Simulation summary

| compound | space group | system | theory | remark | ¹⁷O HFC principal value A_ii (lowest in magnitude) [MHz] | principal component of A(¹⁷O) with the second-largest magnitude [MHz] | oxygen-17 hyperfine interaction tensor eigenvalue farthest from zero [MHz] | core spin-polarisation contribution to A_iso(¹⁷O) [MHz] |
|---|---|---|---|---|---|---|---|---|
| cubic yttrium oxide | No. 206 | Hf–Hf complex (HfY–HfY), charge -1, spin 1/2, on the Y site with 6 O at a mean 2.28 Å and the Y site with 6 O at a mean 2.28 Å, about C1 symmetry, nucleus: O with 4 Y at 2.23 to 2.34 Å, 2.27 Å from the atom with the most spin | HSE | - | -11.9 | -12.2 | -20.6 | 1.77 |
| monoclinic ZrO2 | P21/c | Ir on Zr's site, charge -2, spin 1/2, about C1 symmetry, nucleus: O with 1 Ir at 1.93 Å and 2 Zr at 2.03 to 2.14 Å, 1.93 Å from the atom with the most spin | HSE | this charge is never the stable one | 10.5 | 12.9 | -34.8 | 11.5 |
| alpha-alumina | No. 167 | Rh at the Al position (RhAl), charge -3, spin 1/2, about C1 symmetry, nucleus: O with 3 Al at 1.77 to 1.87 Å and 1 Rh at 2.06 Å, 2.06 Å from the atom with the most spin | HSE | this charge is never the stable one | 0.96 | 2.32 | -11.2 | 1.95 |
| zincite (zinc oxide) | - | Bi at the Zn position (BiZn), charge +2, spin 1/2, about C3v symmetry, nucleus: O with 4 Zn at 1.98 to 2.07 Å, 3.16 Å from the atom with the most spin | HSE | - | -0.75 | -0.75 | -7.34 | 1.56 |